{"compound": "interstitial B at the metastable form of the coincidence interface of tetragonal MoSi2(110) with O-terminated α-quartz SiO2(0001)", "system": "one solute atom per 1.59 nm², matched at 9:7 surface cells, rotated by 19°, SiO2 strained by 4.4% and 4%", "method": "DFT (r2SCAN)", "remark": "not checked against measurements; an idealized interface, with no sites tried inside the SiO2; the partner has distorted; the clean interface may be only metastable; the host has moments that may be an artifact; the conductor would break within itself first; the fracture surfaces are metastable; the bare oxygen-rich face may have a lower form", "interstitial-solute segregation energy to the MoSi₂ fracture surface from bulk MoSi₂ (negative for favorable segregation) [eV]": -2.40}